Pr3Ni6Ga2 [Im-3m] by r²SCAN -> average atomic basin volume of praseodymium from Bader analysis 21.3 Å³, average atomic basin volume of nickel from Bader analysis 14.4 Å³, average atomic basin volume of gallium from Bader analysis 17.1 Å³
C₁₂H₁₂NaO₁₂Yb [C222₁, No. 20] by r²SCAN+rVV10 -> average atomic basin volume of sodium from Bader analysis 8.6 Å³, average atomic basin volume of ytterbium from Bader analysis 11.7 Å³, average atomic basin volume of hydrogen from Bader analysis 3.9 Å³, average atomic basin volume of carbon from Bader analysis 8.3 Å³, average atomic basin volume of oxygen from Bader analysis 16.3 Å³
downeyite (SeO₂) by r²SCAN+rVV10 -> average atomic basin volume of selenium from Bader analysis 14.1 Å³, average atomic basin volume of oxygen from Bader analysis 14.7 Å³
intermetallic NiIr₃Ga₄ [I4/mmm, No. 139] by r²SCAN -> average atomic basin volume of nickel from Bader analysis 11.7 Å³, average atomic basin volume of iridium from Bader analysis 18.4 Å³, average atomic basin volume of gallium from Bader analysis 10.4 Å³
Pd9Cu3B5 [P-62m] by r²SCAN -> average atomic basin volume of palladium from Bader analysis 14.8 Å³, average atomic basin volume of copper from Bader analysis 11.4 Å³, average atomic basin volume of boron from Bader analysis 7.2 Å³
calcium gold zinc germanide Ca₂Au₃Zn₄Ge [P4̄m2, No. 115] by r²SCAN -> average atomic basin volume of calcium from Bader analysis 14.4 Å³, average atomic basin volume of gold from Bader analysis 27.8 Å³, average atomic basin volume of zinc from Bader analysis 15.8 Å³, average atomic basin volume of germanium from Bader analysis 21.6 Å³
Th3AmO8 [R-3m] by r²SCAN -> average atomic basin volume of thorium from Bader analysis 17.1 Å³, average atomic basin volume of americium from Bader analysis 15.3 Å³, average atomic basin volume of oxygen from Bader analysis 13.1 Å³
bismuth oxide BiO₂ [Pmc2₁, No. 26] by r²SCAN -> average atomic basin volume of bismuth from Bader analysis 17.2 Å³, average atomic basin volume of oxygen from Bader analysis 16.0 Å³
Na2HPO4 [P21] by r²SCAN -> average atomic basin volume of sodium from Bader analysis 8.5 Å³, average atomic basin volume of hydrogen from Bader analysis 1.3 Å³, average atomic basin volume of phosphorus from Bader analysis 2.9 Å³, average atomic basin volume of oxygen from Bader analysis 17.3 Å³
Hg2CdS3 [Cc] by r²SCAN+rVV10 -> average atomic basin volume of mercury from Bader analysis 25.1 Å³, average atomic basin volume of cadmium from Bader analysis 20.5 Å³, average atomic basin volume of sulfur from Bader analysis 27.2 Å³
potassium thallium tin bromide K₂Tl₂SnBr₆ [C2/m, No. 12] by r²SCAN+rVV10 -> average atomic basin volume of potassium from Bader analysis 21.7 Å³, average atomic basin volume of thallium from Bader analysis 33.3 Å³, average atomic basin volume of tin from Bader analysis 23.7 Å³, average atomic basin volume of bromine from Bader analysis 42.1 Å³
potassium lithium cerium iodide KLi₂CeI₆ [R3, No. 146] by r²SCAN+U -> average atomic basin volume of potassium from Bader analysis 22.8 Å³, average atomic basin volume of lithium from Bader analysis 4.6 Å³, average atomic basin volume of cerium from Bader analysis 22.9 Å³, average atomic basin volume of iodine from Bader analysis 55.4 Å³